Calculated properties

Compound, Space group, System, Method, Remark, Result
TaWMo2P4, No. 8, +2% equibiaxial strain in (100), SevenNet-0 (machine-learned potential), -, "ΔE vs. the undeformed cell 11.68 meV/atom; average in-plane normal stress (+ tensile, − compressive) 5.960 GPa"
CdSeMoO6, -, "sheet, -3% biaxial strain in its plane", HSE06@PBE, -, computed bandgap energy 5.03 eV
Ti5Ga4, No. 193, +3% axial strain in the [0001] direction, r2SCAN, -, mean lateral strain ε_lat -0.550 %
Hf2TiNbN4, Imma, Imma order with 62% unlike pairs, PET-MAD-S 1.6 (machine-learned potential), -, compression modulus 235 GPa
Co2Ni2SiGe3, No. 6, -3% axial strain in the [010] direction, LDA, -, volume per atom 12.1 Å³/atom
Ba3HfTi2O9, No. 38, -, r2SCAN, -, volume per atom 13.6 Å³/atom
KEuHfNbO6, No. 129, -, r2SCAN, -, N(E) within ~0.4 eV of EF 0.252 states/eV per atom; degree of spin polarisation around EF 77.75 %; largest single-site spin moment (m_max) 6.736 Bohr magnetons
Ag6SnSb, Pmm2, +3% biaxial strain in the (001) plane, PBE, doubtful, ΔE vs. the undeformed cell 9.818 meV/atom
Pb2ZrSnO6, No. 38, -3% equibiaxial strain in (100), LDA, -, conduction-band effective mass 0.44 m0
ZrNbF6, Fm-3m, -, PBE, -, N(E) within ~0.2 eV of EF 1.062 states/eV per atom
FeSi-type CoSi, -, P = 4 GPa, GFN1-xTB (tight binding), -, volume per atom 11.3 Å³/atom
TaPt3, Pm-3m, -, MACE-MPA-0 (machine-learned potential), -, lowest zone-center optical phonon frequency (negative if imaginary) 85.89 1/cm